First-principles data

MoO3, sheet, +1% uniaxial strain in its plane, at right angles to a shortest lattice vector, other dimensions held
functional: r²SCAN
ionization energy: 9.0 eV

zirconium disulfide, isolated sheet, biaxial strain ε∥ = +1.5%
functional: LDA
ionization energy: 6.6 eV